| compound | symmetry | method | incompressibility [GPa] |
|---|---|---|---|
| KInTe2 | I4/mcm | r2SCAN+rVV10 | 22 |
| Sr3Au8 | Immm | r2SCAN | 64 |
| SnGeO4 | P-421m | r2SCAN | 224 |
| MgNi2Si2 | I4/mmm | r2SCAN | 132 |
| Y2PbTe | R-3m | r2SCAN+rVV10 | 58 |
| hexagonal yttrium oxysulfide | - | r2SCAN | 127 |
| Mn2Co4GaGe | R-3m | r2SCAN | 203 |
| Mo2O3 | R-3c | r2SCAN | 294 |
| hexagonal Mg2Ni | - | r2SCAN | 71 |
| TiIn | P4/mmm | r2SCAN | 94 |
| Bi8S3 | R-3m | r2SCAN+rVV10 | 37 |
| KMn3O6 | C2/m | r2SCAN+U | 65 |
| YMoN3 | Pna2_1 | r2SCAN | 168 |
| AgIn2Te3I | P1 | r2SCAN+rVV10 | 24 |
| PbHg2O4 | C2/m | r2SCAN | 94 |
| Ac2IrBr | R-3m | r2SCAN | 44 |
| RbBaAg2Te4 | I4mm | r2SCAN+rVV10 | 33 |
| Sn5Te6 | R-3m | r2SCAN+rVV10 | 36 |
| ikunolite (Bi4S3) | R-3m | r2SCAN+D4 | 32 |
| MnCoGa | P3m1 | r2SCAN | 132 |
| BaSi6ON8 | Imm2 | r2SCAN | 180 |
| FeRh3Al4 | P4/mmm | r2SCAN | 190 |
| VNi | P4/mmm | r2SCAN | 225 |
| CaPbSe2 | P4/mmm | r2SCAN+rVV10 | 54 |